{"formula": "Al₁₀Os₂Yb", "sg": "Cmcm", "xc": "r2SCAN meta-GGA", "single-crystal elastic constant C11 [GPa]": 235, "single-crystal elastic constant C12 [GPa]": 63.6, "single-crystal elastic constant C13 [GPa]": 68.8, "single-crystal elastic constant C22 [GPa]": 279, "single-crystal elastic constant C23 [GPa]": 63.8, "single-crystal elastic constant C33 [GPa]": 233}
{"formula": "PtPdSr₆", "sg": "R3̄", "xc": "r2SCAN meta-GGA", "single-crystal elastic constant C11 [GPa]": 31.4, "single-crystal elastic constant C12 [GPa]": 10.5, "single-crystal elastic constant C13 [GPa]": 12.7, "single-crystal elastic constant C33 [GPa]": 41.4, "single-crystal elastic constant C44 [GPa]": 11.4, "single-crystal elastic constant C14 [GPa]": -2.6}
{"formula": "Al₇AgLa₂", "sg": "P4̄m2", "xc": "r2SCAN meta-GGA", "single-crystal elastic constant C11 [GPa]": 120, "single-crystal elastic constant C12 [GPa]": 39.4, "single-crystal elastic constant C13 [GPa]": 57.4, "single-crystal elastic constant C33 [GPa]": 138, "single-crystal elastic constant C44 [GPa]": 46.4, "single-crystal elastic constant C66 [GPa]": 48.0}
{"formula": "C₁₂H₁₄Br₂I₄N₂Pb", "sg": "P2₁/c", "xc": "r2SCAN+rVV10", "single-crystal elastic constant C11 [GPa]": 24.6, "single-crystal elastic constant C12 [GPa]": 8.5, "single-crystal elastic constant C13 [GPa]": 9.9, "single-crystal elastic constant C22 [GPa]": 12.3, "single-crystal elastic constant C23 [GPa]": 11.5, "single-crystal elastic constant C33 [GPa]": 27.7}
{"formula": "CeHf7O16", "sg": "P-1", "xc": "r2SCAN meta-GGA", "single-crystal elastic constant C24 [GPa]": 14.3, "single-crystal elastic constant C25 [GPa]": 1.9, "single-crystal elastic constant C26 [GPa]": 16.9, "single-crystal elastic constant C34 [GPa]": 1.8, "single-crystal elastic constant C35 [GPa]": -7.2, "single-crystal elastic constant C36 [GPa]": 29.7}
{"formula": "C12H24CaCl2N6O7", "sg": "C2", "xc": "r2SCAN+rVV10", "single-crystal elastic constant C11 [GPa]": 37.9, "single-crystal elastic constant C12 [GPa]": 15.1, "single-crystal elastic constant C13 [GPa]": 14.4, "single-crystal elastic constant C22 [GPa]": 22.7, "single-crystal elastic constant C23 [GPa]": 16.2, "single-crystal elastic constant C33 [GPa]": 24.4}
{"formula": "Al₁₂GaZn₃", "sg": "P4/mmm", "xc": "r2SCAN meta-GGA", "single-crystal elastic constant C11 [GPa]": 133, "single-crystal elastic constant C12 [GPa]": 67.9, "single-crystal elastic constant C13 [GPa]": 64.7, "single-crystal elastic constant C33 [GPa]": 131, "single-crystal elastic constant C44 [GPa]": 35.1, "single-crystal elastic constant C66 [GPa]": 36.2}
{"formula": "Au₃Ag₂Mg₄", "sg": "C2/m", "xc": "r2SCAN meta-GGA", "single-crystal elastic constant C44 [GPa]": 21.0, "single-crystal elastic constant C55 [GPa]": 22.8, "single-crystal elastic constant C66 [GPa]": 42.0, "single-crystal elastic constant C15 [GPa]": 30.0, "single-crystal elastic constant C25 [GPa]": -24.3, "single-crystal elastic constant C35 [GPa]": -1.4}
{"formula": "Al₂CS", "sg": "P4̄m2", "xc": "r2SCAN meta-GGA", "single-crystal elastic constant C11 [GPa]": 263, "single-crystal elastic constant C12 [GPa]": 21.7, "single-crystal elastic constant C13 [GPa]": 82.8, "single-crystal elastic constant C33 [GPa]": 201, "single-crystal elastic constant C44 [GPa]": 91.5, "single-crystal elastic constant C66 [GPa]": 38.9}
{"formula": "SnAgTe₂", "sg": "R3̄m", "xc": "r2SCAN+rVV10", "single-crystal elastic constant C11 [GPa]": 96.3, "single-crystal elastic constant C12 [GPa]": 38.3, "single-crystal elastic constant C13 [GPa]": 45.5, "single-crystal elastic constant C33 [GPa]": 85.2, "single-crystal elastic constant C44 [GPa]": 33.6, "single-crystal elastic constant C14 [GPa]": 9.9}
{"formula": "Ba2LaTi3O9", "sg": "Cmmm", "xc": "r2SCAN+U", "single-crystal elastic constant C44 [GPa]": 109, "single-crystal elastic constant C55 [GPa]": 109, "single-crystal elastic constant C66 [GPa]": 96.2}
{"formula": "Ru₂La₅", "sg": "C2/c", "xc": "r2SCAN meta-GGA", "single-crystal elastic constant C46 [GPa]": -1.5}